## corundum (aluminum(III) oxide), vanadium substitutional on Al, charge +2, no free-carrier scattering, 1e20 defects/cm³, averaged over directions
PBEsol (partly with r2SCAN force constants) + T-matrix and Boltzmann transport results
remark: the same calculation in r2SCAN missed its lab check on dopants that give free carriers; the defect's scattering is probably a little low
LTC at 300 K with the defect modelled solely by changes in interatomic force constants: 31.8 W/(m·K)

## GaAs (gallium monoarsenide), point defect P_{i}, charge -1, no free-carrier scattering, 1e20 defects/cm³
HSE06 (partly with r2SCAN force constants) + T-matrix and Boltzmann transport results
remark: the same calculation in r2SCAN missed its lab check on dopants that give free carriers; the defect's scattering is probably a little low; from a small supercell, whose images affect the defect strongly
lattice thermal conductivity at 300 K with defect scattering from force-constant changes only (defect mass neglected): 20.7 W/(m·K)

## ZnInGaO4 (R3m), Rh on In's site, ordered model, neutral, 1e20 defects/cm³
r2SCAN + T-matrix and Boltzmann transport results
remark: this method missed its lab check; the real, disordered material conducts heat much less well
κ_L (⊥ c, 300 K): 25.9 W/(m·K)
lattice contribution to the thermal conductivity in the c direction at 300 K: 16.7 W/(m·K)

## MgO (magnesium monoxide), point defect As_{i}, charge -1, no free-carrier scattering, 1e20 defects/cm³
PBEsol (partly with r2SCAN force constants) + T-matrix and Boltzmann transport results
remark: the same calculation in r2SCAN missed its lab check on dopants that give free carriers; the defect's scattering is probably a little low
κ_L (300 K, boundary MFP 20 nm): 13.0 W/(m·K)
κ_L (300 K, boundary MFP 100 nm): 17.9 W/(m·K)
κ_L (300 K, boundary MFP 1000 nm): 22.3 W/(m·K)

## AlN (aluminium nitride), point defect Au_{i}, charge +1, no free-carrier scattering, 1e20 defects/cm³, averaged over directions
PBEsol (partly with r2SCAN force constants) + T-matrix and Boltzmann transport results
remark: the same calculation in r2SCAN missed its lab check on dopants that give free carriers; the defect's scattering is probably a little low; rough, as an atom is too loosely held to be harmonic
κ_L (300 K, boundary MFP 20 nm): 23.8 W/(m·K)
κ_L (300 K, boundary MFP 100 nm): 43.1 W/(m·K)
κ_L (300 K, boundary MFP 1000 nm): 59.3 W/(m·K)

## InP (indium monophosphide), point defect B_{P}, neutral, 2 unpaired electrons
r2SCAN + T-matrix and Boltzmann transport results
remark: this method missed its lab check; leaves out scattering by the defect's spin or reorientation; rough, as it's largely extrapolated to long waves; rough, as its electronic state depends on the k-points; sensitive to a small gap between the defect's levels
κ_ph (T = 300 K, n_def = 1 × 10²¹ cm⁻³): 5.78 W/(m·K)

## baddeleyite-type hafnium(IV) oxide, point defect P_{O}, threefold O site, charge +1, P relaxed off the site, like an interstitial beside a vacancy, no free-carrier scattering, 1e20 defects/cm³, averaged over directions
PBEsol (partly with r2SCAN force constants) + T-matrix and Boltzmann transport results
remark: the same calculation in r2SCAN missed its lab check on dopants that give free carriers; the host's anharmonic force constants fit less well than usual
phonon thermal conductivity at 300 K with the defect's mass mismatch but unchanged force constants: 13.0 W/(m·K)

## 4H-carborundum (P6_3mc), point defect Re_{C}, 4H polytype, quasi-cubic (k) C site, charge +3, Re relaxed off the site, no free-carrier scattering, 1e20 defects/cm³
PBEsol (partly with r2SCAN force constants) + T-matrix and Boltzmann transport results
remark: the same calculation in r2SCAN missed its lab check on dopants that give free carriers; the defect's scattering is probably a little low; from a small supercell, whose images affect the defect strongly
κ_L (⊥ c, 300 K): 91.9 W/(m·K)
lattice contribution to the thermal conductivity in the c direction at 300 K: 86.8 W/(m·K)

## ZnTe (zinc telluride), point defect In_{Zn}, charge +1, no free-carrier scattering, 1e20 defects/cm³
PBEsol (partly with r2SCAN force constants) + T-matrix and Boltzmann transport results
remark: the same calculation in r2SCAN missed its lab check on dopants that give free carriers; the change in the bonds probably reaches beyond the atoms calculated
phonon thermal conductivity at 300 K with the defect's mass mismatch but unchanged force constants: 19.4 W/(m·K)

## GaN (gallium mononitride), point defect B_{i}, charge +1, no free-carrier scattering, 1e20 defects/cm³
HSE06 (partly with r2SCAN force constants) + T-matrix and Boltzmann transport results
remark: the same calculation in r2SCAN missed its lab check on dopants that give free carriers; the defect's scattering is probably a little low
κ_L (⊥ c, 300 K): 129 W/(m·K)
lattice contribution to the thermal conductivity in the c direction at 300 K: 120 W/(m·K)

## ZnSe (zinc monoselenide), point defect Ge_{Zn}, charge +2, no free-carrier scattering, 1e20 defects/cm³
r2SCAN + T-matrix and Boltzmann transport results
remark: this method missed its lab check on dopants that give free carriers; the defect's scattering is probably a little low; the change in the bonds probably reaches beyond the atoms calculated
κ_L (300 K, boundary MFP 20 nm): 3.44 W/(m·K)
κ_L (300 K, boundary MFP 100 nm): 6.61 W/(m·K)
κ_L (300 K, boundary MFP 1000 nm): 11.2 W/(m·K)

## α-Ga2O3 (R-3c), Ni on Ga's site, charge -1, 2 unpaired electrons, no free-carrier scattering, averaged over directions
PBEsol (partly with r2SCAN force constants) + T-matrix and Boltzmann transport results
remark: the same calculation in r2SCAN missed its lab check on dopants that give free carriers; the defect's scattering is probably a little low; leaves out scattering by the defect's spin or reorientation
κ_L at 300 K with 1 × 10¹⁷ defects/cm³: 15.3 W/(m·K)
lattice thermal conductivity at 300 K for a defect concentration of 1 × 10¹⁸ cm⁻³: 15.2 W/(m·K)
lattice thermal conductivity at 300 K for a defect concentration of 1 × 10¹⁹ cm⁻³: 15.2 W/(m·K)
κ_ph (T = 300 K, N_def = 1 × 10²⁰ cm⁻³): 15.0 W/(m·K)
κ_ph (T = 300 K, n_def = 1 × 10²¹ cm⁻³): 13.1 W/(m·K)

## zinc-blende BP (F-43m), H on P's site, charge +2, H relaxed off the site, no free-carrier scattering, 1e20 defects/cm³
PBEsol (partly with r2SCAN force constants) + T-matrix and Boltzmann transport results
remark: the same calculation in r2SCAN missed its lab check on dopants that give free carriers; from a small supercell, whose images affect the defect strongly
κ_L (300 K, boundary MFP 20 nm): 21.7 W/(m·K)
κ_L (300 K, boundary MFP 100 nm): 41.1 W/(m·K)
κ_L (300 K, boundary MFP 1000 nm): 68.3 W/(m·K)

## InAs (indium monoarsenide), point defect Mo_{In}, charge +1, 2 unpaired electrons, no free-carrier scattering, 1e20 defects/cm³
HSE06 (partly with r2SCAN force constants) + T-matrix and Boltzmann transport results
remark: the same calculation in r2SCAN missed its lab check on dopants that give free carriers; leaves out scattering by the defect's spin or reorientation
phonon thermal conductivity at 300 K with the defect's mass mismatch but unchanged force constants: 26.6 W/(m·K)

## cubic diindium trioxide, point defect Si_{O}, charge +4, Si relaxed off the site, like an interstitial beside a vacancy, no free-carrier scattering, 1e20 defects/cm³
r2SCAN + T-matrix and Boltzmann transport results
remark: this method missed its lab check on dopants that give free carriers
phonon thermal conductivity at 300 K with the defect's mass mismatch but unchanged force constants: 13.4 W/(m·K)

## monoclinic zirconium(IV) oxide (P2_1/c), point defect C_{O}, threefold O site, charge -2, no free-carrier scattering, averaged over directions
r2SCAN + T-matrix and Boltzmann transport results
remark: this method missed its lab check on dopants that give free carriers; the defect's scattering is probably a little low; the host's anharmonic force constants fit less well than usual
κ_L at 300 K with 1 × 10¹⁷ defects/cm³: 10.8 W/(m·K)
lattice thermal conductivity at 300 K for a defect concentration of 1 × 10¹⁸ cm⁻³: 10.8 W/(m·K)
lattice thermal conductivity at 300 K for a defect concentration of 1 × 10¹⁹ cm⁻³: 10.6 W/(m·K)
κ_ph (T = 300 K, N_def = 1 × 10²⁰ cm⁻³): 9.52 W/(m·K)
κ_ph (T = 300 K, n_def = 1 × 10²¹ cm⁻³): 6.03 W/(m·K)

## diamond (carbon), point defect La_{C}, neutral, 1 unpaired electron, 1e20 defects/cm³
HSE06 (partly with r2SCAN force constants) + T-matrix and Boltzmann transport results
remark: the same calculation in r2SCAN missed its lab check; leaves out scattering by the defect's spin or reorientation; rough, as its electronic state depends on the k-points; the force constants are rough
phonon thermal conductivity at 300 K with the defect's mass mismatch but unchanged force constants: 548 W/(m·K)
LTC at 300 K with the defect modelled solely by changes in interatomic force constants: 680 W/(m·K)

## zinc blende boron nitride, point defect Fe_{B}, charge -1, 4 unpaired electrons, no free-carrier scattering
r2SCAN + T-matrix and Boltzmann transport results
remark: this method missed its lab check on dopants that give free carriers; the defect's scattering is probably a little low; leaves out scattering by the defect's spin or reorientation
κ_L at 300 K with 1 × 10¹⁷ defects/cm³: 811 W/(m·K)
lattice thermal conductivity at 300 K for a defect concentration of 1 × 10¹⁸ cm⁻³: 783 W/(m·K)
lattice thermal conductivity at 300 K for a defect concentration of 1 × 10¹⁹ cm⁻³: 646 W/(m·K)
κ_ph (T = 300 K, N_def = 1 × 10²⁰ cm⁻³): 332 W/(m·K)
κ_ph (T = 300 K, n_def = 1 × 10²¹ cm⁻³): 104 W/(m·K)

## wurtzite InN (P63mc), Mo on In's site, charge +3, no free-carrier scattering, 1e20 defects/cm³, averaged over directions
HSE06 (partly with r2SCAN force constants) + T-matrix and Boltzmann transport results
remark: the same calculation in r2SCAN missed its lab check on dopants that give free carriers; the defect's scattering is probably a little low; the change in the bonds probably reaches beyond the atoms calculated; from a small supercell, whose images affect the defect strongly
LTC at 300 K with the defect modelled solely by changes in interatomic force constants: 55.7 W/(m·K)

## diamond-cubic Ge (Fd-3m), Sr on Ge's site, charge -2, Sr relaxed off the site, like an interstitial beside a vacancy, no free-carrier scattering
r2SCAN + T-matrix and Boltzmann transport results
remark: this method missed its lab check on dopants that give free carriers; rough, as an atom is too loosely held to be harmonic
κ_L at 300 K with 1 × 10¹⁷ defects/cm³: 60.0 W/(m·K)
lattice thermal conductivity at 300 K for a defect concentration of 1 × 10¹⁸ cm⁻³: 57.1 W/(m·K)
lattice thermal conductivity at 300 K for a defect concentration of 1 × 10¹⁹ cm⁻³: 44.5 W/(m·K)
κ_ph (T = 300 K, N_def = 1 × 10²⁰ cm⁻³): 20.9 W/(m·K)

## AlSb (F-43m), Hf on Al's site, charge +1, no free-carrier scattering, 1e20 defects/cm³
PBEsol (partly with r2SCAN force constants) + T-matrix and Boltzmann transport results
remark: the same calculation in r2SCAN missed its lab check on dopants that give free carriers; the defect's scattering is probably a little low
LTC at 300 K with the defect modelled solely by changes in interatomic force constants: 18.9 W/(m·K)

## ZnO (zinc monoxide), point defect Al_{i}, charge +3, no free-carrier scattering, 1e20 defects/cm³, averaged over directions
r2SCAN + T-matrix and Boltzmann transport results
remark: this method missed its lab check on dopants that give free carriers; the defect's scattering is probably a little low; rough, as an atom is too loosely held to be harmonic; its structure depends on the supercell's size
κ_L (300 K, boundary MFP 20 nm): 7.12 W/(m·K)
κ_L (300 K, boundary MFP 100 nm): 10.8 W/(m·K)
κ_L (300 K, boundary MFP 1000 nm): 14.8 W/(m·K)

## rutile SnO2 (P42/mnm), Mg on Sn's site, charge -1, 1 unpaired electron, no free-carrier scattering, 1e20 defects/cm³, averaged over directions
PBEsol (partly with r2SCAN force constants) + T-matrix and Boltzmann transport results
remark: the same calculation in r2SCAN missed its lab check on dopants that give free carriers; leaves out scattering by the defect's spin or reorientation; the change in the bonds probably reaches beyond the atoms calculated; sensitive to a small gap between the defect's levels
phonon thermal conductivity at 300 K with the defect's mass mismatch but unchanged force constants: 33.3 W/(m·K)